First-principles data

1. As6CuGaMgSn3 (P-42m, No. 111): RPBE (remark: −0.16 eV on another face) E_ads(H) − E_ads(OH) (RPBE) 0.32 eV